Calculated properties

compound & space group & functional & Mn orbital moment for magnetization along [0.91 0.66 1] [Bohr magnetons] & Mn orbital moment for magnetization along [0.85 −0.58 1] [Bohr magnetons] \\
\hline
Li4BiMnO6 & C2 & r2SCAN + spin-orbit coupling & -0.016 & -0.016 \\